Q: What does HSE06 hybrid DFT give for HfCo2B2 in I4/mmm (remark: doubtful: it includes the strain energy of another functional's geometry)?
A: The enthalpy of formation is -0.48 eV per atom.

Q: What does MACE-MPA-0 (machine-learned potential) give for AuBiOTe in P4/nmm?
A: The enthalpy of formation is -0.60 eV per atom.

Task: estimate the HSE06 hybrid DFT result for Mo3Ti3N4 in P4mm.
Answer: enthalpy of formation -1.06 eV per atom

Task: estimate the GGA-PBEsol result for KGeSb in P3m1.
Answer: enthalpy of formation -0.25 eV per atom

Task: estimate the rev-vdW-DF2 result for Au2Cu2Mo in P-3m1.
Answer: enthalpy of formation 0.16 eV per atom

Q: What does r2SCAN-L give for Ti5Zn in P-6m2?
A: The enthalpy of formation is 0.00 eV per atom.

Q: What does rev-vdW-DF2 give for PdMoNb2 in P4/mmm?
A: The enthalpy of formation is -0.14 eV per atom.

Task: estimate the GGA-PBEsol result for Rh3Ir in Pmmm.
Answer: enthalpy of formation -0.01 eV per atom